Simulation summary

Pb3CdSe4 (space group C2/m), +1.5% isotropic strain within the (100) plane by PET-MAD-S 1.6 (machine-learned potential) → total energy per atom referenced to zero strain 2.276 meV/atom, mean in-plane stress σ∥ (positive = tensile) 0.908 GPa
wurtzite BN, -3% biaxial (10-10) strain at constant perpendicular cell length by PET-OMAD-S (machine-learned potential) → total energy per atom referenced to zero strain 35.59 meV/atom, mean in-plane stress σ∥ (positive = tensile) -34.65 GPa
Mg2In2O5 (space group P63/mmc), +2% biaxial (11-20) strain at constant perpendicular cell length by PET-MAD-S 1.6 (machine-learned potential) → total energy per atom referenced to zero strain 9.198 meV/atom, mean in-plane stress σ∥ (positive = tensile) 5.456 GPa
tausonite (SrTiO3), +1.6% biaxial (001) strain at constant perpendicular cell length by PET-OMat-S (machine-learned potential) → total energy per atom referenced to zero strain 7.555 meV/atom, mean in-plane stress σ∥ (positive = tensile) 5.929 GPa
Ga3AlAs3Sb (space group P3m1), +2.4% biaxial strain in the (10-10) plane, other dimensions held by PET-OMat-S (machine-learned potential) → total energy per atom referenced to zero strain 11.69 meV/atom, mean in-plane stress σ∥ (positive = tensile) 2.905 GPa
Ni3Au2Cd3 (space group Pmmm), +0.8% biaxial strain in the (001) plane by PBE → total energy per atom referenced to zero strain 0.806 meV/atom, mean in-plane stress σ∥ (positive = tensile) 1.045 GPa
Ba2SnTiO6 (space group Amm2), -1.5% [010] uniaxial strain by rigid-ion Morse (force field) (remark: doubtful) → total energy per atom referenced to zero strain 2.277 meV/atom, uniaxial stress (+ tensile, − compressive) -3.674 GPa
Ge2Sb2Te5 (space group Cm), -2.4% uniaxial strain along [001] by PET-OMat-S (machine-learned potential) → total energy per atom referenced to zero strain 3.353 meV/atom, uniaxial stress (+ tensile, − compressive) -1.395 GPa
Fe3Ni5 (space group Pmm2), -0.5% isotropic strain within the (001) plane by PET-OMat-S (machine-learned potential) → total energy per atom referenced to zero strain 0.605 meV/atom, mean in-plane stress σ∥ (positive = tensile) -1.760 GPa
beta-MoSi2 (space group P6222), +1% biaxial strain in the (0001) plane by PBE → total energy per atom referenced to zero strain 3.201 meV/atom, mean in-plane stress σ∥ (positive = tensile) 3.811 GPa
Cd2HgS3 (space group I-4m2), +2% biaxial strain in the (001) plane, other dimensions held by PBEsol → total energy per atom referenced to zero strain 7.098 meV/atom, mean in-plane stress σ∥ (positive = tensile) 2.380 GPa
Pb2ZrTiO6 (space group I4mm), +1% biaxial strain in the (001) plane by PET-OMAD-S (machine-learned potential) → total energy per atom referenced to zero strain 1.811 meV/atom, mean in-plane stress σ∥ (positive = tensile) 2.204 GPa
Cr2WHfN4 (space group P3m1), -1% biaxial strain in the (0001) plane by SevenNet-l3i5 (machine-learned potential) → total energy per atom referenced to zero strain 2.003 meV/atom, mean in-plane stress σ∥ (positive = tensile) -3.169 GPa
ordered Sn0.5Si2.5C (space group Cm), +3% biaxial (001) strain at constant perpendicular cell length by MACE-MPA-0 (machine-learned potential) → total energy per atom referenced to zero strain 18.68 meV/atom, mean in-plane stress σ∥ (positive = tensile) 5.560 GPa
H4NF (space group P63mc), +0.5% isotropic strain within the (0001) plane by r2SCAN → total energy per atom referenced to zero strain 0.050 meV/atom, mean in-plane stress σ∥ (positive = tensile) 0.160 GPa
Ti2NbN3 (space group I4/mmm), +2.25% biaxial strain in the (001) plane, other dimensions held by PET-OMat-S (machine-learned potential) → total energy per atom referenced to zero strain 20.15 meV/atom, mean in-plane stress σ∥ (positive = tensile) 13.34 GPa